Simulation summary

* Al(CH<sub>3</sub>)<sub>3</sub>I* → Al(CH<sub>3</sub>)<sub>3</sub>* + I* on the Al-terminated D0₂₃ ZrAl<sub>3</sub>(110) surface: harmonic transition-state theory on optB88-vdW//rev-vdW-DF2 (remark: the same calculation in rev-vdW-DF2 missed its lab check on barriers; an adsorbate has partly split; only an estimate, as no saddle converged) log10 k<sub>f</sub>(200 °C) in s⁻¹ 11.7, log10 k<sub>f</sub>(300 °C) in s⁻¹ 11.9, log10 k<sub>f</sub>(400 °C) in s⁻¹ 12.1
* Re in fcc Ir: grain-boundary diffusion, Σ9 (221)[1-10] symmetric tilt: r2SCAN (remark: this method missed its lab check) ΔE<sub>sub</sub> of Re relative to the most stable Re state there 0.00 eV, energy of the Re–vacancy pair on the Ir lattice sites above the Re ground-state configuration there 1.33 eV, interstitial or interstitialcy Re defect energy, with the most stable Re state there as zero 2.81 eV